Simulation summary

K3Ce2ZrSe6 (C2/m) | r²SCAN+rVV10 | K 3p electron count per atom (filled states): 6.0 | barycentre of the filled part of the K 3p band referenced to the valence band edge Ev: -15.03 eV | Ce 5d electron count per atom (filled states): 1.8 | Ce 4f electron count per atom (filled states): 1.3 | barycentre of the filled part of the Ce 4f band referenced to the valence band edge Ev: -0.56 eV | Zr 4d electron count per atom (filled states): 2.7